ZrMoGa3 in P-1 was studied in r2SCAN, where its crystal density equals 7.86 g/cm³, its formation energy with respect to competing phases equals 82 meV per atom, its cohesive energy E_c equals 4.34 eV per atom and its D(E_F) equals 0.36 per eV per atom.
Within r2SCAN, Ba2Mg3O5 in C2/m is found to have a crystal density of 5.09 g/cm³, a formation energy with respect to competing phases of 82 meV per atom and a cohesive energy E_c of 5.15 eV per atom.
Within r2SCAN, LaNiRhAl5 in Imm2 is found to have a crystal density of 5.11 g/cm³, a formation energy with respect to competing phases of 17 meV per atom, a cohesive energy E_c of 4.74 eV per atom and a D(E_F) of 0.32 per eV per atom.
Na2ZnOF2 in Cmc21 was studied in r2SCAN, where its crystal density equals 3.11 g/cm³, its formation energy with respect to competing phases equals 203 meV per atom and its cohesive energy E_c equals 3.68 eV per atom.
Within r2SCAN+rVV10, Ag2Cu2O2(SeO3) in P-1 is found to have a crystal density of 6.60 g/cm³, a formation energy with respect to competing phases of 111 meV per atom and a cohesive energy E_c of 3.72 eV per atom.
LiPt2H7 in I4/mmm was studied in r2SCAN, where its crystal density equals 7.36 g/cm³, its formation energy with respect to competing phases equals 39 meV per atom, its cohesive energy E_c equals 3.08 eV per atom and its D(E_F) equals 0.07 per eV per atom.
Zn3ZrS5 in P31m was studied in r2SCAN+rVV10, where its crystal density equals 4.02 g/cm³, its formation energy with respect to competing phases equals 67 meV per atom and its cohesive energy E_c equals 4.11 eV per atom.
Ti6Fe7Zn5 in R-3m was studied in r2SCAN, where its crystal density equals 6.68 g/cm³, its formation energy with respect to competing phases equals 21 meV per atom, its cohesive energy E_c equals 4.01 eV per atom and its D(E_F) equals 0.45 per eV per atom.